First-principles data

* pyrite-type PbO₂, point defect Cl_O, sublattice concentration 1/16: MACE-MPA-0 (machine-learned potential) substitution energy 0.6 eV